Simulation summary

crystal & symmetry & system & method & remark & result \\
\hline
4H-SiC & P63mc & Si on C's site next to interstitial H, on the quasi-cubic site of C, net spin 1 μB at charge 0 and 0 μB at charge -1, in a metastable form at charge 0 & DFT (r2SCAN) & one charge is never the lowest (negative U); such energies were too low in their lab check & vertical emission energy for radiative capture of an electron by the defect in charge state 0 1.15 eV; vertical optical transition energy for electron ionization at q = -1 1.74 eV; vertical emission energy for recombination of a valence band hole with the defect in charge state -1 0.86 eV; Franck-Condon photoionization energy for hole release from charge 0 1.45 eV \\
monoclinic HfO$_{2}$ & P2$_{1}$/c & pair made of oxygen-site nitrogen and a vacancy on the oxygen sublattice, O sites with 4 Hf ligands, mean bond length 2.20 Å, and 3 Hf ligands, mean bond length 2.08 Å, net spin moment 1 μB when the charge is +2 and 0 μB when it is +1, metastable geometry at charge +2 & DFT (r2SCAN) & one charge is never the lowest (negative U); such energies were too low in their lab check & vertical emission energy for radiative capture of an electron by the defect in charge state +2 3.26 eV \\
monoclinic ZrO$_{2}$ & - & oxygen-site chlorine, 3-fold Zr-coordinated O site, mean distance 2.09 Å, total magnetic moment 1 μB for q = 0 and 0 μB for q = -1 & hybrid DFT (HSE06) & the host also self-traps holes; such energies were too low in their lab check & vertical emission energy for recombination of a valence band hole with the defect in charge state -1 4.52 eV \\